{"compound": "4H-SiC", "system": "vacancy-mediated B diffusion on the C sublattice, path: the lowest for long-range travel within one plane, charge -1", "method": "DFT-PBEsol", "remark": "a rival form or path lies close; not checked against measurements", "lowest principal value of the saddle's elastic dipole less the ground state's orientation average (positive if it expands the crystal) [eV]": -11.8, "middle principal value of the saddle's elastic dipole less the ground state's orientation average (positive if it expands the crystal) [eV]": -10.5, "highest principal value of the saddle's elastic dipole less the ground state's orientation average (positive if it expands the crystal) [eV]": 28.3}
{"compound": "α-quartz SiO2", "system": "Si-site Hg, charge -2, atom: O with 1 Si at 1.57 Å and 1 Hg at 2.13 Å, 2.1 Å from the defect", "method": "PBEsol ΔSCF on r²SCAN geometries", "remark": "such values missed their lab check", "core-level O 1s binding-energy shift (relative to the perfect crystal) [eV]": -3.95}
{"compound": "amorphous In-Ga-Zn oxide (In:Ga:Zn = 1:1:4)", "system": "O atom (bonded to 2 In and 1 Zn; 2.79 Å from the defect) at interstitial H (charge -1; as a hydroxyl; nearest metals Zn at 2.5 Å, Zn at 2.6 Å, In at 2.7 Å, In at 2.8 Å and Zn at 2.9 Å)", "method": "LAK on r²SCAN geometries", "remark": "such values missed their lab check; a learned potential made the glass; it may ionize in a larger cell; metals trap two of the electrons, and in HSE06 such forms are almost never as stable as charge +1", "quadrupole coupling C_Q of ¹⁷O [MHz]": 3.26}
{"compound": "cubic CdS", "space_group": "F-43m, No. 216", "system": "Cr interstitial, with the pure elements as reservoirs", "method": "r²SCAN with HSE06 band edges", "remark": "a lower state may be missing; not checked against measurements", "formation energy with Fermi level in mid gap [eV]": 0.65, "most stable charge with Fermi level in mid gap [e]": 2}
{"compound": "AlH3⁻ formation from gaseous AlH3(NH3) by electron-induced dipolar dissociation with loss of NH3⁺", "method": "B2GP-PLYP-D3(BJ)//ωB97X-D3(BJ)", "remark": "not checked against measurements", "thermochemical threshold energy at 0 K [eV]": 10.89}
{"compound": "tetragonal WSi2", "space_group": "I4/mmm, No. 139", "system": "Si-site Ge at a (110) planar stacking fault (SF), with a shift of 1/4[1-11]", "method": "DFT-r2SCAN", "remark": "not checked against measurements", "segregation energy (on the site nearest the fault plane, negative if bound) [eV]": 0.052, "segregation energy (on the lowest site near the fault, negative if bound) [eV]": -0.002}
{"compound": "SnCl4 adsorbed on bare Si(100), with buckled dimers (p(2×2))", "system": "coverage 0.85 per nm², intact", "method": "rev-vdW-DF2//r²SCAN+rVV10", "remark": "the same calculation in r2SCAN+rVV10 missed its lab check; partly dissociated, with a bond stretched by over 18%; at best metastable, as a reacted form is lower in r2SCAN+rVV10", "adsorption energy (negative if bound) [eV]": -4.25}
{"compound": "Hf(NEt2)4 adsorbed on Ru(0001), with a full layer of H in fcc hollows", "system": "coverage 0.63 per nm², intact", "method": "r²SCAN+rVV10", "remark": "not checked against measurements; at best metastable, as a reacted form is lower in r2SCAN+rVV10", "adsorption energy (negative if bound) [eV]": -1.33}
{"compound": "Co", "space_group": "P63/mmc", "system": "free-standing 0.58 nm diameter [0001] nanowire, 10 atoms per repeat, 300 K, current along the wire", "method": "DFT-PBEsol", "remark": "not checked against measurements; a lower magnetic state may have been missed", "ballistic conductance (Fermi level shifted by -0.2 eV) [G₀]": 4.21, "ballistic conductance (Fermi level shifted by -0.1 eV) [G₀]": 5.07, "ballistic conductance (Fermi level shifted by +0.1 eV) [G₀]": 5.26, "ballistic conductance (Fermi level shifted by +0.2 eV) [G₀]": 5.96}
{"compound": "single Zr atom on free-standing ML 1H-WS2 with one empty S column", "method": "HSE06+rVV10 on r²SCAN+rVV10 geometries", "remark": "not checked against measurements", "barrier to pass through the sheet from where it lands [eV]": 4.74}
{"compound": "Si substituting for Ru at the coincidence interface of RuAl(110) with Si-terminated 3C-SiC(111)", "system": "substituting on the most open Ru site, one solute atom per 1.64 nm², matched at 13:20 surface cells, rotated by 16.1°, SiC strained by 0.8% and -1.3%", "method": "DFT-r2SCAN", "remark": "not checked against measurements; an idealized interface, with no sites tried inside the SiC; the host has moments that may be an artifact", "segregation energy from a substitutional site in bulk RuAl (negative if bound) [eV]": 0.40}
{"compound": "2H-MoS2", "system": "H-O pair (H_i–O_S), 2H polytype, at the measured lattice, charge +1, C3v symmetry, local vibrational mode: the 2nd highest of 3, a bend or wag of H across its bond to O, 2-fold degenerate", "method": "RPBE", "harmonic wavenumber [cm-1]": 756}
{"compound": "tetragonal (P42/nmc) phase of Hf0.5Zr0.5O2 doped with Ga on 6.25% of cation sites, with 1.56% of the O sites vacant for charge compensation", "system": "clamped to the polar phase's (111) plane at 0% biaxial strain, in its own lowest orientation, one quasi-random Hf15Zr15Ga2O63 cell", "method": "r²SCAN+rVV10", "remark": "not checked against measurements; the tetragonal cell is distorted, and is tetragonal only on average", "shortest edge of the pseudocubic cell [Å]": 5.056, "middle edge of the pseudocubic cell [Å]": 5.067, "longest edge of the pseudocubic cell [Å]": 5.192}
{"compound": "bare Rh(111)", "system": "O atom (bonded to H and C, and to Rh of the surface) of intact adsorbed MeOH, coverage 1.01 per nm²", "method": "PBEsol ΔSCF on r²SCAN+rVV10 geometries", "remark": "not checked against measurements", "core-level O 1s binding-energy shift (relative to O bonded to H and C in gaseous MeOH, after adding the adsorbate-free surface's work function) [eV]": -0.96}
{"compound": "monoclinic ZrO2", "space_group": "P21/c", "system": "W on Zr's site, net spin 1 μB at charge +1 and 2 μB at charge 0", "method": "HISS", "remark": "such values missed their lab check", "vertical emission energy if radiative (electron capture at charge +1) [eV]": 1.11, "vertical photoionization energy (electron release from charge 0) [eV]": 3.23}
{"compound": "near-interface Si dangling bond with three O neighbours in SiO2/Si(001) (model 2)", "system": "2.6 Å into the amorphous SiO2 from interface 1, total charge 0, reaction: Si• + NH3 → Si-NH2 + H", "method": "HISS", "remark": "one path at one site in one model; the released atom ends up bonded, not free; an end point may not be fully relaxed; a higher saddle may be missing; more than one step, with one saddle converged; not checked against measurements", "forward barrier [eV]": 0.47}